With PET-OMat-S (machine-learned potential), we obtain for SrAu₂SiSe₄(0 1 0) surface (I222) (t_film = 7.7 Å) a surface formation energy of 0.27 J/m^2.

Calculations on the (10-10) surface of LaRu2NiGa4 (R-3m) (4.8 Å film) with HSE12s (remark: doubtful: it includes the strain energy of another functional's geometry) yield a surface formation energy of 1.49 J/m^2.

With HSE12s, we obtain for Sc₂S₂Se(1 0 0) surface (Immm) (t_film = 14.9 Å) (remark: doubtful: it includes the strain energy of another functional's geometry) a surface formation energy of 1.07 J/m^2.

Calculations on the (11-20) surface of InCrO2 (R-3m) (9.0 Å film) with hybrid DFT (HSE06) (remark: doubtful: it includes the strain energy of another functional's geometry) yield a surface formation energy of 1.61 J/m^2.

With DFT (r2SCAN), we obtain for the (001) surface of Al5S8 (F-43m) (14.7 Å film) a surface formation energy of 0.18 J/m^2.

With PBEsol+D3, we obtain for Cs₄RbCuSb₂(112̄0) surface (R3̄m) (t_film = 12.7 Å) (remark: doubtful: it includes the strain energy of another functional's geometry) a surface formation energy of 0.38 J/m^2.

With hybrid DFT (HSE06), we obtain for Pt₂AuZn₇(112̄0) surface (P3m1) (t_film = 8.5 Å) (remark: doubtful: it includes the strain energy of another functional's geometry) a surface formation energy of 0.88 J/m^2.

Calculations on Ni₇Cu₂(112̄0) surface (P3̄1m) (t_film = 4.3 Å) with DFT (r2SCAN) yield a surface formation energy of 2.33 J/m^2.

With PET-MAD-S 1.6 (machine-learned potential), we obtain for Ti₂ZnAl₃(1 0 0) surface (Cmmm) (t_film = 5.8 Å) a surface formation energy of 2.00 J/m^2.

Calculations on Ba₂AuCuAs₂(112̄0) surface (P6̄m2) (t_film = 8.8 Å) with vdW-DF-C09 (remark: doubtful: it includes the strain energy of another functional's geometry) yield a surface formation energy of 0.96 J/m^2.

Calculations on NiBiTe(112̄0) surface (P3m1) (t_film = 12.0 Å) with hybrid DFT (HSE06) (remark: doubtful: it includes the strain energy of another functional's geometry) yield a surface formation energy of 0.59 J/m^2.

With PBEsol+D3(BJ), we obtain for InGaAl₂P₂Sb₂(0 1 0) surface (Cm) (t_film = 8.3 Å) (remark: doubtful: it includes the strain energy of another functional's geometry) a surface formation energy of 0.75 J/m^2.

Calculations on the (110) surface of Ca5ZnIn4 (P4/mmm) (10.7 Å film) with DFT (r2SCAN) (remark: doubtful: the cells may differ in a second way, such as a distortion that only some of them made, so their differences needn't come from the stated change) yield a surface formation energy of 0.69 J/m^2.

With r²SCAN+D3(BJ), we obtain for Y₂Pt₄InGa(101̄0) surface (P3̄m1) (t_film = 11.5 Å) a surface formation energy of 2.04 J/m^2.

With HISS, we obtain for CrPt₅(0 1 0) surface (Cmmm) (t_film = 11.7 Å) (remark: doubtful: it includes the strain energy of another functional's geometry) a surface formation energy of 1.92 J/m^2.

With MACE-MPA-0 (machine-learned potential), we obtain for Ge₃SiC₄(0 1 0) surface (Cm) (t_film = 9.8 Å) a surface formation energy of 0.57 J/m^2.

With optB88-vdW, we obtain for the (100) surface of In5P3As2 (C2) (14.1 Å film) (remark: doubtful: it includes the strain energy of another functional's geometry) a surface formation energy of 0.84 J/m^2.

Calculations on the (11-20) surface of Sc2SbTe (R3m) (8.1 Å film) with DFT (PBEsol) yield a surface formation energy of 0.93 J/m^2.

Calculations on Ta₂PtPd₄(1 0 0) surface (C2/m) (t_film = 8.9 Å) with PBEsol+SOC yield a surface formation energy of 2.39 J/m^2.

Calculations on Pb₆STe₅(101̄0) surface (P3̄m1) (t_film = 3.9 Å) with DFT (PBEsol) yield a surface formation energy of 0.47 J/m^2.

With HSEsol, we obtain for V₄Cr(101̄1) surface (R3̄m) (t_film = 3.4 Å) (remark: doubtful: it includes the strain energy of another functional's geometry) a surface formation energy of 3.05 J/m^2.

With r²SCAN+rVV10, we obtain for RhPd₄(101̄1) surface (R3̄m) (t_film = 9.4 Å) a surface formation energy of 2.24 J/m^2.

Calculations on LaAuN(1 0 0) surface (P4/nmm) (t_film = 5.5 Å) with hybrid DFT (HSE06) (remark: doubtful: it includes the strain energy of another functional's geometry) yield a surface formation energy of 1.37 J/m^2.

Calculations on the (100) surface of TlInF3 (I4/mmm) (4.3 Å film) with r²SCAN+SOC yield a surface formation energy of 0.26 J/m^2.

Calculations on K₅AuI₄(0 0 1) surface (I4/mmm) (t_film = 17.3 Å) with hybrid DFT (HSE06) yield a surface formation energy of 0.09 J/m^2.

Calculations on the (11-20) surface of Co3Al (P-6m2) (7.7 Å film) with DFT (PBEsol) yield a surface formation energy of 2.29 J/m^2.

Calculations on the (100) surface of La2PdO2 (I4/mmm) (5.9 Å film) with MACE-MPA-0 (machine-learned potential) yield a surface formation energy of 0.76 J/m^2.

Calculations on UB₁₂(0 0 1) surface (Fm3̄m) (t_film = 11.1 Å) with r²SCAN+rVV10 yield a surface formation energy of 4.35 J/m^2.

With HISS, we obtain for Hf₃Pd₂NiGaAl₂(0 1 0) surface (Amm2) (t_film = 18.2 Å) (remark: doubtful: it includes the strain energy of another functional's geometry) a surface formation energy of 2.22 J/m^2.

With hybrid DFT (HSE06), we obtain for Li₂RuSnO₆(1 0 0) surface (Pnn2) (t_film = 9.8 Å) (remark: doubtful: it includes the strain energy of another functional's geometry) a surface formation energy of 0.43 J/m^2.

With DFT (LDA), we obtain for Ti₂Co₂Cu(1 0 0) surface (P4/mbm) (t_film = 13.3 Å) (remark: doubtful: it includes the strain energy of another functional's geometry) a surface formation energy of 2.80 J/m^2.

Calculations on Pd₈AgGa₂(1 1 0) surface (C2/m) (t_film = 7.6 Å) with DFT (LDA) (remark: doubtful: it includes the strain energy of another functional's geometry) yield a surface formation energy of 2.01 J/m^2.